Calculated properties

formula & symmetry & functional & result \\
\hline
C$_{17}$H$_{16}$ClN$_{3}$O$_{2}$ & P$\bar{1}$ & r²SCAN+rVV10 & atomic volume 10 A^3/atom \\
InZr$_{4}$C$_{2}$Se & P$\bar{6}$m2 & r2SCAN meta-GGA & mean atoms-in-molecules (AIM) basin volume for Zr 13.9 Å³; mean atoms-in-molecules (AIM) basin volume for In 30.0 Å³; mean atoms-in-molecules (AIM) basin volume for C 15.3 Å³; mean atoms-in-molecules (AIM) basin volume for Se 23.6 Å³ \\
Mn$_{6}$HfGe$_{6}$ & P6/mmm & r2SCAN meta-GGA & largest sphere-integrated spin magnetisation 2.42 μ_B; energy of the lowest competing magnetic order relative to the lowest altermagnetic order -217 meV per magnetic atom \\
Zr$_{5}$Ge$_{2}$ & C2/c & r2SCAN meta-GGA & unscreened free-electron (Drude) plasma energy 1.88 eV; lowest principal unscreened plasma frequency 1.77 eV; lowest plasmon energy 17.07 eV; percentage of solar radiation absorbed by an opaque slab 45 %; luminous transmittance of a 10 nm thick film 25 %; spectral width of the hyperbolic regime 0.00 eV \\
CuIn3Sn & C2/m & r2SCAN meta-GGA & g(E$_{F}$) 0.36 per eV per atom \\
C$_{14}$H$_{18}$Cl$_{2}$N$_{6}$O$_{6}$Pd & P$\bar{1}$ & r²SCAN+rVV10 & electron effective mass at 9° from the b axis 5.9 m0; CB effective mass m$_{e}$* at 12° from the a* direction 12 m0; electron m* at 17° relative to the c axis 32 m0 \\
Sn$_{3}$Pd$_{3}$Mg$_{2}$ & P6$_{3}$/mcm & r2SCAN meta-GGA & C$_{abs}$/V of a small sphere in water (400–700 nm) 16 μm²/μm³; C$_{abs}$/V of a small sphere in water (700–1350 nm) 4.1 μm²/μm³ \\
ZrRb$_{2}$As$_{2}$S$_{6}$ & P$\bar{3}$ & r²SCAN+rVV10 & hull distance 0.0 meV/atom; cohesion energy 4.01 eV/atom; density ρ 3.40 g cm⁻³ \\
SnPd$_{2}$Mg & P4/mmm & r2SCAN meta-GGA & ħω_p 7.33 eV; r.m.s. Fermi speed 10.6 ×10⁵ m/s; λ × ρ$_{0}$ 9.95 ×10⁻¹⁶ Ω m²; lowest free-carrier plasma energy 7.06 eV; maximum plasma energy ħω_p 7.83 eV; ρ × λ (best axis) 9.12 ×10⁻¹⁶ Ω m² \\
Au$_{4}$Mg$_{2}$YCa & R$\bar{3}$m & r2SCAN meta-GGA & g(E$_{F}$) 0.53 per eV per atom \\
AlAgScLa & F$\bar{4}$3m & r2SCAN meta-GGA & first-neighbor distance r(La–Ag) 3.16 Å; first-neighbor distance r(La–Al) 3.16 Å; first-neighbor distance r(Sc–Ag) 3.16 Å \\
PdAg$_{6}$F$_{8}$ & P$\bar{3}$1m & r2SCAN meta-GGA & first-neighbor distance r(Pd–F) 2.18 Å; first-neighbor distance r(Ag–F) 2.46 Å \\